We ran DFT (PBEsol) on SrNbNO2 in P4/mmm and found that its cell volume per atom is 13 Å³/atom. We ran PET-OMAD-S (machine-learned potential) on Y3PSb2 in P-3m1 and found that its cell volume per atom is 26 Å³/atom. We ran PET-OMat-S (machine-learned potential) on CuNiSn8 in C222 and found that its cell volume per atom is 24 Å³/atom. When CdCN2 in R-3m (-1.6% (0001) biaxial strain) is calculated with hybrid DFT (HSE06), the calculated energy gap is 3.6 eV. We ran DFT (LDA) on Rb2Na2Li2SbP in Pm (remark: doubtful: it includes the strain energy of another functional's geometry) and found that its E_form is -0.5 eV/atom. When MnFePtNi5 in P4/mmm is calculated with DFT (PBEsol), the E_form is -0.1 eV/atom. We ran DFT (LDA) on BaMgAl3 in I-4m2 and found that its cell volume per atom is 24 Å³/atom. When W5Mo7 in P2/m is calculated with EAM (force field), the lowest optical-branch frequency at the BZ center (negative for an imaginary mode) is 112.7 cm-1.